compound, symmetry, system, functional, remark, result
wurtzite aluminium nitride, "P6₃mc, hexagonal", "Ti_{Al}–Hᵢ center, net charge +1, electron spin 1/2, roughly Cs local symmetry", r2SCAN on HSE06 geometries, this charge is never the stable one, sum of Al atomic spin populations 0.05 electrons; sum of H atomic spin populations 0.01 electrons; sum of N atomic spin populations 0.08 electrons; sum of Ti atomic spin populations 0.87 electrons
θ-Al2O3, C2/m, "Hf on Al's site next to N on O's site, charge -1, spin 1/2, on the Al site with 6 O at a mean 1.93 Å and the O site with 4 Al at a mean 1.93 Å, about Cs symmetry", DD-PBE0 on HSE06 geometries, -, sum of Al atomic spin populations 0.27 electrons; sum of Hf atomic spin populations 0.37 electrons; sum of N atomic spin populations 0.00 electrons; sum of O atomic spin populations 0.35 electrons
monoclinic hafnium(IV) oxide, -, "Al_{Hf}–Ta_{Hf} center, -1 charge state, S = 1/2, symmetry close to C1", r2SCAN on HSE06 geometries, -, sum of Al atomic spin populations 0.00 electrons; sum of Hf atomic spin populations 0.12 electrons; sum of O atomic spin populations 0.26 electrons; sum of Ta atomic spin populations 0.61 electrons